Calculated properties

When AgAlSSe (Pna2_1) is calculated with r²SCAN, the electronic permittivity by r2SCAN is 5.64.
When indium molybdenum nitride (In2Mo4N3) (P-6m2) is calculated with r²SCAN, the shear modulus is 114 GPa and the Young's modulus is 288 GPa.
When Rb4Y2CdHfO8 (C2/m) is calculated with r2SCAN+rVV10, the density is 6.03 g/cm³, the energy above competing phases is 21 meV/atom and the cohesive energy is 5.36 eV/atom.
We ran BEEF-vdW, on RPBE's structures on a (0001) slab of intermetallic Pt3Cu5 (P6_3/mmc) (slab: large) and found that its adsorption energy of H by BEEF-vdW is -0.28 eV, its adsorption energy of CO by BEEF-vdW is -1.29 eV and its adsorption energy of H less that of CO by BEEF-vdW is 1.01 eV.